[ωB97X-D3(BJ)] the gas-phase ligand exchange InF3 + SiH2Cl2 → InClF2 + SiH2ClF: entropy change of the reaction at 298 K and 1 bar = 12.0 J/(mol K), ZPE contribution to the enthalpy of reaction = 1.5 kJ/mol
[ωB97X-D3(BJ)] oxidative addition RhCl(CO)2(g) + CH3CH2I(g) → Rh(C2H5)ClI(CO)2(g): entropy change of the reaction at 298 K and 1 bar = -172.1 J/(mol K), ZPE contribution to the enthalpy of reaction = 3.5 kJ/mol